Simulation summary

freestanding HfO₂ membrane with (1̄11) faces and 6 cation layers, derived from the monoclinic P21/c polymorph, bare, doped with 1 Ce for Hf per 44 Å² cell, dopants in the outermost cation layer
functional: one-shot HSE06 on r²SCAN+rVV10 orbitals and geometries
remark: not checked against measurements
solution energy (taking up fluorite CeO2 and giving off monoclinic HfO2): -0.282 eV per Ce